Compound  Space group  Case  Theory  Remark  Result
As dangling bond (backed by two Ga and one In) with O in place of the As near the interface of Al2O3 on In0.5Ga0.5As(110)  -  In₀.₅Ga₀.₅As side of interface 2, the lower (110) face of In₀.₅Ga₀.₅As against Al₂O₃, 1.0 Å in  HISS  one site in one model; one charge is only metastable; the defect moves or rebonds away from this site; the same calculation in HSE06 missed its lab check  ε(-1/-2) − E_VBM, In₀.₅Ga₀.₅As -0.19 eV
HCO on Rh(211) with 1.7 preadsorbed MeCp ligands per nm²  -  1.78 nm² of surface per periodic cell  RPBE//rev-vdW-DF2  the same calculation in rev-vdW-DF2 missed its lab check on clean surfaces; the layer rearranges into a lower form than its reference  formation energy taking CH₄(g), H₂O(g) and H₂(g) as reference states 1.54 eV
In₂O₃ in the amorphous phase  -  In atom (with a share of the trapped electrons; neighbours O at 2.06, 2.14, 2.15, 2.24 and 2.28 Å; nearest metal In at 3.04 Å; 2.02 Å from the defect) at an O vacancy (charge 0; the missing O was bonded to 4 In; nearest metals In at 1.9 Å, In at 2.0 Å, In at 2.4 Å, In at 2.5 Å and In at 3.6 Å)  LAK on r2SCAN geometries  such values missed their lab check, which had only other elements; a learned potential made the glass; it may ionize in a larger cell  ¹¹⁵In NQCC (C_Q) -170 MHz; asymmetry ηQ of the quadrupole coupling tensor 0.42
a free-standing (011) film of 8 cation layers cut from polar orthorhombic (Pca21) HfO2  -  polar axis c, with 3 × (O replaced by 2 F) on each face per 37 Å² cell  r2SCAN+rVV10  not checked against measurements  interlayer spacing between cation layers 1 and 2 (numbered from the positively polarized surface) 1.581 Å
nickel silicide (Ni₂Si)  Pnma  Co₂Si-type phase, cell edges b < a < c, stretched along [001] with zero transverse and shear stresses  PBEsol  the same calculation in r2SCAN missed its lab check  theoretical tensile strength, taken at the first true-stress peak 14.4 GPa
hafnon (HfSiO₄)  -  Y-vacancy pair (Y_{Hf}–V_{O}), charge 0, spin 1/2, about Cs symmetry, nucleus: O with 1 Si at 1.63 Å and 2 Hf at 2.11 to 2.31 Å, 3.29 Å from the atom with the most spin, mean of 2 alike  HSE06  this charge is never the stable one  principal component of A(¹⁷O) with the smallest absolute value -2.19 MHz; ¹⁷O A-tensor eigenvalue of intermediate magnitude -2.34 MHz; ¹⁷O HFC principal value Aii (greatest in magnitude) -7.24 MHz; A_iso^core(¹⁷O) 1.13 MHz
theta-Al₂O₃  -  Mg-Mg pair (Mg_{Al}–Mg_{Al}), charge 0, spin 1, on the Al site with 6 O at a mean 1.93 Å and the Al site with 6 O at a mean 1.93 Å, about Ci symmetry, nucleus: O with 3 Al at 1.77 to 1.88 Å, 2.61 Å from the atom with the most spin, mean of 2 alike  HSE06  -  isotropic hyperfine interaction with the oxygen-17 nucleus -5.66 MHz; uniaxial hyperfine constant b of the oxygen-17 nucleus (A∥ = a + 2b) -5.01 MHz; CQ(¹⁷O) 3.81 MHz; asymmetry of the EFG tensor 0.37; ∫(ρ↑ − ρ↓) dV over the atom's Voronoi cell 0.055 electrons; s-orbital spin population in the atom's PAW sphere 0.002 electrons
Al(CH₃CH(CH₂)CH₃)2Cl on the Al termination of Ni₂Al₃(101̄1)  -  -  rev-vdW-DF2  this method missed its lab check  adsorption energy E_ads (negative = bound) -1.98 eV; ΔE_form (ref. Al(s), CH₄(g), HCl(g), H₂(g)) 2.03 eV
clean Cu(111)  -  N atom (bonded to 2 C and P; one of 3 alike) of intact adsorbed P(NMe2)3, θ = 1.14 nm⁻²  r2SCAN on r2SCAN+rVV10 geometries  -  Bader charge on N in the ground state -1.53 e; range of initial-state N 1s core-level shifts among like atoms (max − min) 0.08 eV
4H-SiC(112̄0), clean before adsorbing 7.5 H nm⁻²  -  reaction H(g) → H(surface), simulation cell with a 1.07 nm² cross-section parallel to the surface  RPBE//r2SCAN+rVV10  r2SCAN+rVV10 missed its lab check on metals  average reaction energy from zero to this coverage -3.39 eV
Ru(acac)(CO)2 adsorbed on Al/Ru-terminated RuAl(110)  -  acac: acetylacetonate  rev-vdW-DF2  this method missed its lab check  ΔE_form (ref. Ru(s), CH₄(g), H₂O(g), H₂(g)) 6.32 eV
clean Si(001)-(2×1) whose top two atomic layers are Ge  -  neutral S atom on Si's site, cell cross-section 2.36 nm² parallel to the surface  RPBE//r2SCAN+rVV10  r2SCAN+rVV10 missed its lab check; may include the trapping of the dopant's carrier  E_seg(9→3), inter-row site, negative = favourable -0.66 eV; ΔE(9→3) under a dimer row, negative when favorable -1.40 eV; E_seg(9→4), inter-row site, negative = favourable -0.22 eV
Ga3AlP4  P-43m  Mg on Ga's site, an ordered alloy, with the pure elements as reservoirs  HSE06  not checked against measurements  E_form (EF at midgap) 0.25 eV; stable charge state q at midgap EF -1 e; formation energy E_f of the defect with charge -1 for a Fermi level at the top of the valence band 1.39 eV
the gas-phase dissociative ionization e⁻ + Cr(CO)4(SMe2) → Cr(CO)3(SMe2)⁺ + CO + 2 e⁻  -  -  B2GP-PLYP-D3(BJ)//ωB97X-D3(BJ)  not checked against measurements; a ground state's spin is unsure  reaction threshold energy from thermochemistry at 0 K 9.13 eV
gas-phase abstraction from RuCl₂(CO)₃ by SiCl₃ to form RuCl(CO)₃ and SiCl₄  -  -  ωB97M-V//ωB97X-D3(BJ)  this method missed its lab check on transition metals' reaction enthalpies  enthalpy of reaction at 298 K -179.9 kJ mol⁻¹; reaction free energy ΔG at 100 °C and 1 bar -174.3 kJ mol⁻¹; reaction free energy ΔG at 200 °C and 1 bar -172.9 kJ mol⁻¹; reaction free energy ΔG at 300 °C and 1 bar -171.5 kJ mol⁻¹; reaction free energy ΔG at 400 °C and 1 bar -170.0 kJ mol⁻¹
α-cristobalite SiO2(101) with 4.9 single silanols per nm²  -  band of the antisymmetric N-C stretch of CH3 bonded to N (mixed with the rock of CH3 bonded to N; one mode per cell) at the reacting site after the step O-Hf(C5H5)(NMe2)2* → O-HfH(C5H5)(NMe2)* + MeN=CH2 (earlier: HfCp(NMe2)3 binds at O-H and loses NMe2 as HNMe2), 1.6 nm² cell  rev-vdW-DF2  such values missed their lab check in r2SCAN+rVV10; the product may have lower forms  harm. freq. 1151 cm^-1
O diffusion in fcc Ir along the Σ3 (111) symmetric tilt grain boundary with tilt axis [11̄0]  -  -  r2SCAN  this method missed its lab check  sum of migration energy along [11̄0] and any defect formation energy 2.77 eV; sum of migration energy along [112̄] and any defect formation energy 2.77 eV; activation energy difference relative to bulk diffusion, along the easiest direction -0.10 eV; segregation-corrected activation energy difference, Qgb + E_seg − Q_bulk (easiest direction) -0.28 eV
short-circuited Ir(110)/HfO₂(001)/Ir(110) capacitor with a monoclinic (P21/c) film  -  8 cation planes thick, clamped to the polar phase's lattice, twofold axis a along the polar phase's long axis, fcc Ir strained to fit the film, abrupt single-domain model, at the narrower of its two interfaces  r2SCAN+rVV10  not checked against measurements  vertical distance between the outermost film cations and the electrode's surface plane 2.64 Å; buckling Δz of the first electrode plane 0.37 Å; Bader charge per unit area of the electrode half nearer the interface -0.28 e/nm²; mean O Bader charge (outermost O sites of the film) -1.17 e; height of the film's outermost O atom relative to its last cation plane 1.07 Å
gaseous GeCl3(Me-amd)  -  name: trichloro(N,N'-dimethylacetamidinato)germane  G0W0@ωB97X-D3(BJ)//ωB97X-D3(BJ)  -  binding energy of occupied level 7, counted from the highest, with levels of like energy grouped 11.7 eV; binding energy of occupied level 8, counted from the highest, with levels of like energy grouped 11.7 eV; binding energy of occupied level 9, counted from the highest, with levels of like energy grouped 12.5 eV; binding energy of occupied level 10, counted from the highest, with levels of like energy grouped 12.9 eV; binding energy of occupied level 11, counted from the highest, with levels of like energy grouped 13.5 eV; binding energy of occupied level 12, counted from the highest, with levels of like energy grouped 13.7 eV
wurtzite ZnO, clean (101̄0) surface  -  ordered monolayer of the thiol C7H8S (R-SH → RS* + H*, R = benzyl, H* on a surface anion), 2.98 molecules/nm², 1 per cell  rev-vdW-DF2  this kind of calculation missed its lab check  d_SAM (top uncoated-surface atom to top adsorbate atom, excl. H) 5.6 Å
O_i near the a-HfO₂/a-Al₂O₃ interface  -  d = 4.4 Å from interface 2 into a-HfO₂, first shell: 1 Hf / 2 O (charge +2), 3 Hf (charge -2)  HISS  one site in one model; shallow levels aren't counted  stable charge state at the a-HfO₂ VBM 2 e; stable charge state at the CBM of amorphous HfO₂ -2 e
intermetallic AuAl₂  Fm3̄m  Cr dissolved, chemical-potential range limited by precipitation of the pure elements or by vacancies forming spontaneously, without other compounds as competing phases  r2SCAN  this method missed its lab check  activation energy for Al-vacancy-mediated diffusion at equilibrium under Au-rich conditions, referenced to the most stable site 2.25 eV; equilibrium activation energy for diffusion by the Al vacancy mechanism, relative to its most stable site (Al-rich limit) 2.97 eV
wurtzite AlN  -  Co dopant on an Al site, charge +1, spin 5/2, about C3v symmetry, nucleus: Co with 4 N at 1.90 Å, part of the defect and with the most spin  PBEsol on HSE06 geometries  -  ∫(ρ↑ − ρ↓) dV over the atom's Voronoi cell 2.913 electrons
aqueous etch step in which the Si-O bond of the Zr-silicate cluster SiF₃-OZr(OH)₃ is acid-hydrolyzed with H₃O⁺  -  1 M etchant, 3 more waters treated explicitly, associative channel  LC-ωPBE-D3(BJ)/SMD//B3LYP-D4  this method missed its lab check; includes the metal's uptake of water; the metal may hold too few waters; forms with a further bridge, which can be much lower, were left out  Gibbs energy change ΔG for forming the prereaction complex from the separated reactants at 25 °C -47.3 kJ mol⁻¹; ΔG at 25 °C from the separated reactants to the first transition state (Si–O bond formation with hydrogen transfer) -12.9 kJ mol⁻¹; relative free energy ΔG of the adduct IM1 at 25 °C (separated reactants taken as zero) -41.7 kJ mol⁻¹; Gibbs free energy of the second transition state (H transfer) relative to the separated reactants at 25 °C 4.4 kJ mol⁻¹; Gibbs energy ΔG of the 2nd intermediate (addition complex) relative to the infinitely separated reactants at 25 °C -25.0 kJ mol⁻¹; G_rel of the 3rd TS (Si-O bond-breaking step, T = 25 °C, zero at isolated reactants) -1.1 kJ mol⁻¹